Task: estimate the r²SCAN result for Mg2Ga2O5 [P21/m].
Answer: density 4.93 g/cm³, energy above competing phases 25 meV/atom and cohesive energy 5.09 eV/atom